First-principles data

According to rev-vdW-DF2, a S atom occupying a Br lattice site (S_Br) in Br6MnNb (#162) (S doping level: 16.7%) has a near-Fermi-level density of states (DOS, window half-width ≈ 0.4 eV) of 0.269 states/eV per atom, a spin polarization ratio near the Fermi energy of 25.30 %, a net spin magnetic moment per cell of 4.863 μB and a maximum spin magnetic moment on a single atom of 4.111 μB.
At the revPBE level, cubic SiV3 (remark: doubtful) shows a near-Fermi-level density of states (DOS, window half-width ≈ 0.4 eV) of 1.191 states/eV per atom.
At the r²SCAN+rVV10 level, Zr2N (P42/mnm) shows a near-Fermi-level density of states (DOS, window half-width ≈ 0.4 eV) of 0.454 states/eV per atom.
According to PBEsol, LiNb (#221) has a near-Fermi-level density of states (DOS, window half-width ≈ 0.4 eV) of 0.647 states/eV per atom.